Computed values

Q: What does r2SCAN give for BaHfSi3S9 (space group P-6c2)?
A: The density is 3.11 g/cm³, the energy above competing phases is 138 meV/atom and the cohesive energy is 4.64 eV/atom.